{"formula": "a shorted capacitor of polar (Pca21) Hf0.5Zr0.5O2 (001) between C-ended TiC(111) electrodes", "case": "8 cation planes thick, ordered alloy, rock-salt TiC strained to fit the film, single domain, polarization counted from cubic fluorite, at the interface that the polarization points toward", "xc": "r2SCAN+rVV10", "remark": "not checked against measurements; an electrode reconstructed; an interface reacted; the film reconstructed here", "areal number density of film Zr to electrode C contacts [per nm²]": 13.9, "minimum Zr(film)–C(electrode) interatomic distance d_min [angstrom]": 2.30, "average Zr(film)–C(electrode) contact distance [angstrom]": 2.62, "areal number density of film Zr to electrode Ti contacts [per nm²]": 10.1, "minimum Zr(film)–Ti(electrode) interatomic distance d_min [angstrom]": 3.04, "average Zr(film)–Ti(electrode) contact distance [angstrom]": 3.57}